Calculations on a Ga atom (bonded to 4 O; 3.24 Å from the defect) at interstitial H (charge +1; as a hydroxyl; nearest metals Zn at 2.3 Å, Zn at 2.5 Å, Zn at 2.8 Å, Ga at 3.1 Å and Zn at 3.1 Å) in amorphous mixed oxide of indium, gallium and zinc in the atomic proportions 3:1:2 with r²SCAN (remark: such values missed their lab check; a learned potential made the glass) yield a C_Q (e²qQ/h) of ⁷¹Ga of 22.3 MHz and an asymmetry η_Q of the quadrupole coupling tensor of 0.33.

Calculations on a Ga atom (bonded to 4 O at 1.81 to 1.90 Å) (the lower in coupling of 2 such) in amorphous In-Ga-O with In:Ga = 1:5 (undefected host, quenched structure no. 3) with r2SCAN with semicore states (remark: such values missed their lab check; a learned potential made the glass) yield a C_Q (e²qQ/h) of ⁷¹Ga of -25.6 MHz.

Calculations on a Ga atom (bonded to 4 O; 2.84 Å from the defect) at an O vacancy holding one H (charge -1; as H on metal; the missing O was bonded to 1 In, 1 Ga and 1 Zn; nearest metals Ga at 1.5 Å, Zn at 1.7 Å, In at 2.3 Å, Zn at 3.0 Å and Zn at 3.3 Å) in amorphous InGaZnO4 of low density (5.24 g/cm³) with HSE06 on r2SCAN geometries (remark: such values missed their lab check; a learned potential made the glass; it may ionize in a larger cell; metals trap two of the electrons, and in HSE06 such forms are almost never as stable as charge +1; the sign means little, as η is near 1) yield a C_Q (e²qQ/h) of ⁷¹Ga of 19.5 MHz.

Calculations on a Ga atom (bonded to 4 O at 1.80 to 1.89 Å) in amorphous In-Ga-Zn oxide (In:Ga:Zn = 1:4:1) (defect-free, quenched sample 5) with LAK on r2SCAN geometries (remark: such values missed their lab check; a learned potential made the glass; the sign means little, as η is near 1) yield a C_Q (e²qQ/h) of ⁷¹Ga of 19.5 MHz.

With r²SCAN, we obtain for a Ga atom (bonded to 4 O; 1.79 Å from the defect) at an O vacancy (charge +2; the missing O was bonded to 1 In and 3 Ga; nearest metals Ga at 1.8 Å, Ga at 2.3 Å, In at 2.8 Å, Ga at 3.2 Å and Ga at 3.5 Å) in amorphous In-Ga oxide (In:Ga = 1:2) (remark: such values missed their lab check; a learned potential made the glass) a C_Q (e²qQ/h) of ⁷¹Ga of 17.0 MHz and an asymmetry η_Q of the quadrupole coupling tensor of 0.62.

Calculations on a Ga atom (bonded to 5 O; 2.08 Å from the defect) at an O vacancy with one H 3.9 Å away (charge -1; as H on metal; the missing O was bonded to 2 Ga and 2 Zn; the metals nearest to the vacant site are Ga at 1.4 Å, Ga at 1.7 Å, Ga at 2.1 Å, Ga at 3.0 Å and Ga at 3.6 Å) in amorphous Ga-Zn-O with Ga:Zn = 5:1 with LAK on r2SCAN geometries (remark: such values missed their lab check; a learned potential made the glass; metals trap two of the electrons) yield a C_Q (e²qQ/h) of ⁷¹Ga of -19.3 MHz.

With LAK on r2SCAN geometries, we obtain for a Ga atom (bonded to 5 O; 3.62 Å from the defect) at an O vacancy holding one H (charge -1; as H on metal; the missing O was bonded to 1 In, 1 Ga and 1 Zn; nearest metals In at 1.8 Å, Zn at 2.1 Å, Ga at 2.3 Å, In at 3.2 Å and In at 3.3 Å) in amorphous mixed oxide of indium, gallium and zinc in the atomic proportions 2:3:1 (remark: such values missed their lab check; a learned potential made the glass; it may ionize in a larger cell; metals trap two of the electrons, and in HSE06 such forms are almost never as stable as charge +1; includes a lasting rearrangement of the glass) a C_Q (e²qQ/h) of ⁷¹Ga of 22.7 MHz.

Calculations on a Ga atom (with a share of the trapped electrons; neighbours O at 1.89, 2.02, 2.10 and 2.10 Å; nearest metal Ga at 2.54 Å; 1.51 Å from the defect) at an O vacancy holding one H (charge -1; as H on metal; the missing O was bonded to 3 Ga; nearest metals Ga at 1.4 Å, Ga at 1.5 Å, Ga at 2.6 Å, Ga at 2.8 Å and Ga at 3.4 Å) in amorphous Ga2O3 with LAK on r2SCAN geometries (remark: such values missed their lab check; a learned potential made the glass; the structure isn't a minimum in HSE06; metals trap two of the electrons) yield a C_Q (e²qQ/h) of ⁷¹Ga of -22.4 MHz and an asymmetry η_Q of the quadrupole coupling tensor of 0.40.

Calculations on a Ga atom (bonded to 4 O; 2.88 Å from the defect) at an O vacancy with one H 2.5 Å away (charge -1; as H on metal; the missing O was bonded to 2 In, 1 Ga and 1 Zn; the metals nearest to the vacant site are In at 1.8 Å, In at 1.9 Å, Ga at 2.3 Å, Zn at 2.5 Å and Zn at 3.7 Å) in amorphous mixed oxide of indium, gallium and zinc in the atomic proportions 1:3:2 with LAK on r2SCAN geometries (remark: such values missed their lab check; a learned potential made the glass; metals trap two of the electrons, and in HSE06 such forms are almost never as stable as charge +1) yield a C_Q (e²qQ/h) of ⁷¹Ga of 11.1 MHz.

Calculations on a Ga atom (bonded to 5 O at 1.91 to 2.01 Å) in amorphous In-Ga-Zn oxide (In:Ga:Zn = 3:2:1) (defect-free, quenched sample 5) with LAK on r2SCAN geometries (remark: such values missed their lab check; a learned potential made the glass) yield a C_Q (e²qQ/h) of ⁷¹Ga of 18.4 MHz.

With LAK on r2SCAN geometries, we obtain for a Ga atom (bonded to 4 O; 2.93 Å from the defect) at interstitial H (charge +1; as a hydroxyl; nearest metals Ga at 2.5 Å, Ga at 2.6 Å, Ga at 2.7 Å, Zn at 2.9 Å and Ga at 2.9 Å) in amorphous Ga-Zn-O with Ga:Zn = 2:1 (remark: such values missed their lab check; a learned potential made the glass; includes a lasting rearrangement of the glass) a C_Q (e²qQ/h) of ⁷¹Ga of 9.5 MHz.

Calculations on a Ga atom (bonded to 5 O at 1.91 to 2.10 Å) in amorphous mixed oxide of indium, gallium and zinc in the atomic proportions 2:1:3 (undefected host, quenched structure no. 5) with LAK on r2SCAN geometries (remark: such values missed their lab check; a learned potential made the glass) yield a C_Q (e²qQ/h) of ⁷¹Ga of 13.4 MHz.

Calculations on a Ga atom (bonded to 4 O at 1.83 to 1.94 Å) in amorphous mixed oxide of indium, gallium and zinc in the atomic proportions 1:3:6 (undefected host, quenched structure no. 8) with r2SCAN with semicore states (remark: such values missed their lab check; a learned potential made the glass) yield a C_Q (e²qQ/h) of ⁷¹Ga of -11.9 MHz.

Calculations on a Ga atom (bonded to 4 O; 3.81 Å from the defect) at an O vacancy (charge 0; the missing O was bonded to 3 In and 1 Zn; nearest metals In at 1.7 Å, Zn at 1.8 Å, In at 2.1 Å, In at 2.6 Å and Zn at 3.5 Å) in amorphous mixed oxide of indium, gallium and zinc in the atomic proportions 2:1:2 with LAK on r2SCAN geometries (remark: such values missed their lab check; a learned potential made the glass) yield a C_Q (e²qQ/h) of ⁷¹Ga of -16.4 MHz.

With LAK on r2SCAN geometries, we obtain for a Ga atom (bonded to 5 O at 1.87 to 2.03 Å) in amorphous In-Ga oxide (In:Ga = 2:1) (defect-free, quenched sample 5) (remark: such values missed their lab check; a learned potential made the glass) a C_Q (e²qQ/h) of ⁷¹Ga of -20.2 MHz.

Calculations on a Ga atom (bonded to 5 O; to 4 O without the defect; 2.28 Å from the defect) at an O vacancy (charge +2; the missing O was bonded to 1 In and 2 Ga; nearest metals Ga at 1.8 Å, Ga at 2.3 Å, In at 2.5 Å, In at 3.1 Å and In at 3.4 Å) in amorphous In-Ga-O with In:Ga = 1:1 with HSE06 on r2SCAN geometries (remark: such values missed their lab check; a learned potential made the glass) yield a C_Q (e²qQ/h) of ⁷¹Ga of -20.1 MHz.

Calculations on a Ga atom (bonded to 5 O; 2.92 Å from the defect) at interstitial H (charge +1; as a hydroxyl; nearest metals Ga at 2.3 Å, In at 2.6 Å, Ga at 2.8 Å, Ga at 2.8 Å and Ga at 2.9 Å) in amorphous mixed oxide of indium, gallium and zinc in the atomic proportions 1:2:1 with HSE06 on r2SCAN geometries (remark: such values missed their lab check; a learned potential made the glass) yield a C_Q (e²qQ/h) of ⁷¹Ga of -16.0 MHz.

With r²SCAN, we obtain for a Ga atom (bonded to 4 O; 3.76 Å from the defect) at interstitial H (charge -1; as a hydroxyl; nearest metals Zn at 2.4 Å, Zn at 2.4 Å, Zn at 2.7 Å, Zn at 2.9 Å and Ga at 3.3 Å) in amorphous Ga-Zn-O with Ga:Zn = 1:2 (remark: such values missed their lab check; a learned potential made the glass; metals trap two of the electrons, and in HSE06 such forms are almost never as stable as charge +1; includes a lasting rearrangement of the glass) a C_Q (e²qQ/h) of ⁷¹Ga of 9.3 MHz and an asymmetry η_Q of the quadrupole coupling tensor of 0.20.

Calculations on a Ga atom (bonded to 4 O; to 5 O without the defect; 2.96 Å from the defect) at an O vacancy holding two H (charge +2; as one H on metal and a hydroxyl; the missing O was bonded to 2 Ga and 1 Zn; nearest metals Ga at 1.5 Å, Zn at 2.4 Å, Ga at 2.5 Å, Zn at 3.1 Å and Zn at 3.3 Å) in amorphous Ga-Zn-O with Ga:Zn = 1:1 with r²SCAN (remark: such values missed their lab check; a learned potential made the glass) yield a C_Q (e²qQ/h) of ⁷¹Ga of -28.4 MHz and an asymmetry η_Q of the quadrupole coupling tensor of 0.48.